Calculated properties

With scalar-relativistic ωB97M-V, we obtain for an isolated pair of neutral Cu and Sn atoms (lowest electronic state found, relative to the separate atoms) (remark: not checked against measurements) an E_int at R = 2.2 Å of -1.636 eV.

With LAK on r²SCAN geometries, we obtain for a Ga atom (bonded to 4 O; 1.80 Å from the defect) at an O vacancy (charge +2; the missing O was bonded to 1 In, 1 Ga and 1 Zn; nearest metals Ga at 1.8 Å, Zn at 1.8 Å, In at 2.2 Å, Zn at 2.8 Å and Zn at 3.3 Å) in reduced-density amorphous InGaZnO₄ (ρ = 5.53 g cm⁻³) (remark: such values missed their lab check; a learned potential made the glass) a C_Q (e²qQ/h) of ⁷¹Ga of 12.6 MHz.

With HSE06+D3(BJ)//r²SCAN+rVV10, we obtain for the clean m-HfO₂(1̄11) surface with an adsorbed Fe_6 cluster (adsorbed without reacting with the surface) (remark: the same calculation in r2SCAN+rVV10 missed its lab check; the program warned about an electronic state; the flat form isn't level) an energy of the heaped or upright form less the flat-lying form of -0.19 eV.

Calculations on high-Σ asymmetric grain boundary in fcc Ir (Σ75, 52.2°, planes (3 4̄ 0)/(2 1̄1 10)) with interstitial C (number 51 of 160 candidate sites, most stable first, ranked by a machine-learned force field, solute areal density 0.9 nm⁻²) with RPBE (remark: not checked against measurements) yield a segregation energy vs. lowest-energy bulk site in Ir (E_seg < 0: bound) of -0.92 eV.

Calculations on the reaction SiH2I* → SiHI* + H* on Si-terminated ZrSi2(021) (axes c < a < b) with optB88-vdW//rev-vdW-DF2 (remark: not checked against measurements) yield a surface reaction energy ΔE, each adsorbate in its own cell of -0.27 eV.

With PBEsol ΔSCF on r²SCAN+rVV10 geometries, we obtain for a surface Co atom (bonded to 9 Co, and to O of the adsorbate; 0.2 Å above the adsorbate-free surface's top heavy atom) beside intact adsorbed MeOH on bare (0001)-oriented cobalt surface (areal coverage of 1.19 per square nanometer) (remark: its calibration, in a metal, may not carry over; about the mean of a spin-split line) a Co 2p3/2 BE (vs. EF, one-point calibration to experiment) of 778.22 eV.

Calculations on Cu₂Lu (Imma) (relaxed using the r2SCAN functional, a the shortest axis and c the longest) with LAK yield a Sharvin conductance per unit area through the (001) plane of 0.557 ×10¹⁵ S/m², a Sharvin conductance per unit area through the (100) plane of 0.801 ×10¹⁵ S/m², a Sharvin conductance per unit area through the (010) plane of 0.562 ×10¹⁵ S/m², a Sharvin conductance per unit area through the (110) plane of 0.792 ×10¹⁵ S/m², a Sharvin conductance per unit area through the (101) plane of 0.745 ×10¹⁵ S/m² and a Sharvin conductance per unit area through the (011) plane of 0.563 ×10¹⁵ S/m².

With HSE06 + Boltzmann transport with a constant mean free path, we obtain for elemental mercury (R3̄m) (r²SCAN geometry) (remark: the same calculation in r2SCAN missed its lab check; the lattice has imaginary phonons at 295 K in one or more functionals) a normal Hall coefficient at 295 K (low field along a, negative for n-type conduction) of -0.955 ×10⁻¹⁰ m³/C, a low-field ordinary Hall coefficient RH at 295 K for B ∥ c of -0.777 ×10⁻¹⁰ m³/C and a direction-averaged ordinary low-field Hall coefficient RH at 295 K (negative for electrons) of -0.896 ×10⁻¹⁰ m³/C.

Calculations on adsorbed SiCl₂F₂ on the Ni-terminated (100) surface of δ-Ni₂Si (axis convention b < a < c) with optB88-vdW//rev-vdW-DF2 (remark: the same calculation in rev-vdW-DF2 missed its lab check on binding energies) yield a harmonic Gibbs free energy of adsorption at 10 Pa and 200 °C of 0.48 eV, a harmonic Gibbs free energy of adsorption at 10 Pa and 300 °C of 0.73 eV and a harmonic Gibbs free energy of adsorption at 10 Pa and 400 °C of 0.98 eV.

Calculations on the gas-phase ion-pair formation e⁻ + AlH2(vinyl) → AlH2⁺ + C2H3⁻ + e⁻ with B2GP-PLYP-D3(BJ)//ωB97X-D3(BJ) (remark: not checked against measurements) yield a thermochemical threshold Eth(0 K) of 10.34 eV.

Calculations on wurtzite AlN in which Ca replaces 8.33% of the cations and O replaces 8.33% of the anions (stress-free, Al₄₄Ca₄N₄₄O₄ SQS supercell, one configuration, monodomain) with DFT (r2SCAN) (remark: the same calculation in r2SCAN+rVV10 missed its lab check) yield a piezoelectric tensor component d33 of 6.9 pm/V, a piezoelectric tensor component d31 of -2.8 pm/V, a piezoelectric tensor component d15 of -3.0 pm/V and a d33,f of a substrate-clamped film along the c axis of 5.04 pm/V.

Calculations on AsH3 adsorbed on amorphous Si2N2O with 1.7 NH2, 3.4 OH and 3.4 NH per nm² (1.18 nm² cell) with HSE06-D3(BJ)//r²SCAN+rVV10 (remark: not checked against measurements; one patch of a glass that a learned potential made; the slab has a lower form) yield an E_ads of the molecule (negative = bound) of -0.39 eV.

Calculations on *Mo(C₂H₅) → *Mo + *C₂H₅ on Mo(110) with optB88-vdW//rev-vdW-DF2 (remark: the same calculation in rev-vdW-DF2 missed its lab check) yield a reaction barrier measured from the adsorbed reactant of 0.12 eV.

Calculations on a dangling bond of Si3≡C• type near the SiO₂ interface with both polar faces of 4H-SiC (model 3) (0.7 Å into the 4H-SiC from interface 2, the C face, (000-1), of 4H-SiC against SiO2, total charge 0, reaction: C• + H2 → C-H + H) with DFT (r2SCAN) (remark: one path at one site in one model; the same calculation in HSE06 missed its lab check) yield an initial-state energy on the reaction path, measured from the bare neutral dangling bond and isolated H₂ of 0.06 eV, a saddle-point energy relative to the neutral dangling bond and H₂ at infinite separation of 0.36 eV, a FS energy referenced to the separated reactants, neutral dangling bond and gas-phase H₂ of 0.19 eV and a reaction energy ΔEr with non-interacting reactants and non-interacting products of 0.23 eV.

With ωB97M-V//ωB97X-D3(BJ), we obtain for the gas-phase dissociation Ni(CO)3(thf) → Ni(CO)3 + THF (thf: tetrahydrofuran) (remark: not checked against measurements) a dissociation energy at 0 K of 0.37 eV.

Calculations on the reaction La(CH3)3* → La vacancy + La(CH3)3(g) at a top La atom (originally bonded to 9 F) on LaF3(0001) (1.33 nm² cell) with ωB97M-V//r²SCAN+rVV10 (remark: not checked against measurements) yield an energy change on desorption of the etch product of 5.59 eV.

Calculations on the gas-phase reaction SiEtCl3 → SiEtCl2 + Cl with a collision-limit estimate on PBE0-D3(BJ) (remark: not checked against measurements) yield a log10 of an upper bound on the high-pressure rate constant in s⁻¹ at 200 °C of -33.1, a log10 of an upper bound on the high-pressure rate constant in s⁻¹ at 300 °C of -24.4 and a log10 of an upper bound on the high-pressure rate constant in s⁻¹ at 400 °C of -18.2.

Calculations on SiClCH3* → SiCH3* + Cl* on the Si-terminated C54-TiSi2(111) surface with rev-vdW-DF2 (remark: not checked against measurements) yield a surface reaction energy ΔE, each adsorbate in its own cell of 0.11 eV.

Calculations on the gas-phase reaction Ni(dmap)2 + NH3 → Ni(NH2)(dmap) + Hdmap (dmap: 1-dimethylamino-2-propoxo) with ωB97M(2)//PBE0-D3(BJ) (remark: not checked against measurements; far from the other functionals; a ground state's spin is unsure) yield a ΔH_rxn at 298 K of 167.1 kJ/mol.

With CCSD(T)//ωB97X-D3(BJ), we obtain for the gas-phase dissociative ionization e⁻ + AsH2(SiMe3) → AsH(SiMe3) + H⁺ + 2 e⁻ (remark: not checked against measurements) a thermochemical threshold Eth(0 K) of 16.71 eV.

Calculations on the reaction O-[C3H9Si]* + MoO2Cl2 → O-MoO2Cl* + [C3H9Si]Cl at a full inhibitor layer of (diethylamino)trimethylsilane (bound by SiMe3(NEt2) + H* → SiC3H9* + C4H11N; 2.8 per nm²), less one molecule per cell, on amorphous SiO₂ with 4.1 OH/nm² (lateral cell area 1.45 nm², under 10 Pa of gas) with transition-state theory on optB88-vdW//r²SCAN+rVV10 (remark: not checked against measurements; one patch of a glass that a learned potential made; the slab has a lower form; with estimated vibrations) yield a log10 of the surface reaction rate constant relative to the adsorbed state, k in s⁻¹, T = 400 °C of 1.5.

With DFT (r2SCAN), we obtain for cleavage through a sheet of interstitial H in the (10-10) plane of AlN (P63mc) (wurtzite structure, 6.47 H per nm² or 1 per primitive cell of the plane, neutral cell, cut between atomic planes 1.79 Å apart, with Al and N outermost on both sides, with H in the crystal before cleaving) (remark: on a k-mesh that may miss the band edges) a calculated electronic gap (incl. any defect levels) of 1.13 eV.

Calculations on a surface O atom (bonded to Al, and to Mo of the adsorbate; 0.9 Å above the adsorbate-free surface's top heavy atom) beside intact adsorbed MoOCl4 on clean α-Al₂O₃(0001) (areal coverage of 0.73 per square nanometer) with r²SCAN on r²SCAN+rVV10 geometries (remark: partly dissociated, with a bond stretched by over 18%; a bond of the surface opens) yield a Bader atomic charge q(O) in the electronic ground state of -1.08 e.

With DFT (PBEsol), we obtain for Co on Ta's site in Ta (Im-3m) (remark: it's magnetic in only some functionals) a m_loc(Co defect), sign relative to the total moment of the cell of 0.00 μB.

With PBEsol (partly with r²SCAN force constants) + T-matrix and Boltzmann transport, we obtain for a Se-on-O substitution in wurtzite zinc(II) oxide (P6₃mc) (neutral point defects, number density 1·10²⁰ cm⁻³) (remark: the same calculation in r2SCAN missed its lab check) an average phonon-defect scattering rate at 1.5 THz due to the mass difference only of 1.1 ns⁻¹, an average phonon-defect scattering rate at 2 THz due to the mass difference only of 4.5 ns⁻¹, an average phonon-defect scattering rate at 3 THz due to the mass difference only of 14 ns⁻¹ and an average phonon-defect scattering rate at 4 THz due to the mass difference only of 8.2 ns⁻¹.

Calculations on Al on free-standing pristine graphene under +6% biaxial strain (tensile) with rev-vdW-DF2 on r²SCAN+rVV10 geometries (remark: the same calculation in r2SCAN+rVV10 missed its lab check) yield a depth of the deepest binding site below the free-atom energy (positive if bound) of 1.59 eV and a penetration transition-state energy vs. free atom of 4.56 eV.

Calculations on the reaction [C11H19O2]* + HfCl4 → Cl* + [C11H19O2]HfCl3* at a full inhibitor layer of 2,2,6,6-tetramethyl-3,5-heptanedione (enol) (bound by Hthd → C11H19O2* + ½ H2; 1.3 per nm²) on bare W(110) (1.48 nm² cell, gas at 10 Pa) with transition-state theory on r²SCAN+rVV10 (remark: not checked against measurements; from a constrained structure, not a true saddle; the top may be a constrained point on the way into the layer; with estimated vibrations) yield a log10 of the pre-exponential factor for the reaction from the adsorbed state in s⁻¹ at 250 °C of 12.1 and a log10 of the surface reaction rate constant relative to the adsorbed state, k in s⁻¹, T = 250 °C of 4.6.

Calculations on the Cu adatom on fcc Cu(210) (non-reconstructed surface) with DFT (r2SCAN) (remark: this method missed its lab check; this ideal face wouldn't be stable in equilibrium) yield an energy barrier to migration parallel to [001] of 0.75 eV and a migration barrier perpendicular to [001] of 0.88 eV.

With r²SCAN ΔSCF on r²SCAN+rVV10 geometries, we obtain for a surface Ga atom (bonded to 3 As; 0.8 Å below the surface's top heavy atom; one of 3 alike) of bare, unpassivated (110) In₀.₅Ga₀.₅As (remark: its lab check passed, but had no case like this; the alloy is an ordered stand-in) a Ga 2p3/2 chemical shift referenced to the substrate's own Ga 2p3/2 line of 0.20 eV, an initial-state contribution to the substrate-referenced gallium 2p3/2 binding-energy shift of 0.12 eV and a final-state contribution to the Ga 2p3/2 core-level shift relative to the substrate peak of 0.08 eV.

With HSE06 ΔSCF on r²SCAN geometries, we obtain for an O atom (of a hydroxyl; neighbours In at 2.20 Å (which has 5 O), In at 2.24 Å (6 O), In at 2.35 Å (6 O); H at 0.990 Å; 0.99 Å from the defect) at interstitial H (charge -1; as a hydroxyl; nearest metals In at 2.6 Å, In at 2.7 Å, In at 2.8 Å, In at 2.9 Å and In at 3.0 Å) in amorphous In2O3 (remark: a learned potential made the glass; metals trap two of the electrons, and in HSE06 such forms are almost never as stable as charge +1; includes a lasting rearrangement of the glass; without the cell's charged background, about 0.2 eV higher per unit of positive charge) an O 1s chemical shift in binding energy, referenced to the average of all O sites in the defect-free film of 1.47 eV.

With PBEsol ΔSCF on r²SCAN+rVV10 geometries, we obtain for an N atom (bonded to 2 C and Hf) of intact adsorbed HfCp(NMe2)3 on clean monoclinic ZrO₂(1̄11) surface (areal coverage of 0.75 per square nanometer) (remark: not checked against measurements) a shift in N 1s core-electron binding energy (CEBE) from N coordinated to 2 C and one Hf in an isolated HfCp(NMe2)3 molecule of -0.47 eV.

With ωB97M-V/SMD//B3LYP-D4, we obtain for the aqueous cleavage of the In-O bond of In(OH)2(H2O)-OSn(OH)3 (a cluster model of an oxide of In, Ga, Zn or Sn, such as IGZO or ITO) by acid hydrolysis with H3O⁺ (3 further explicit waters, etchant at 1 mol/L, hydrolysis) (remark: this method missed its lab check; includes the metal's uptake of water; the metal may hold too few waters; forms with a further bridge, which can be much lower, were left out) a G(reactant complex) − G(separated reactants) at 25 °C of -117.9 kJ/mol, a Gibbs energy of activation Δ‡G from separated reactants (indium–oxygen bond cleavage, T = 25 °C) of -66.0 kJ/mol and a free energy of the product complex with respect to the isolated reactants at 25 °C of -73.3 kJ/mol.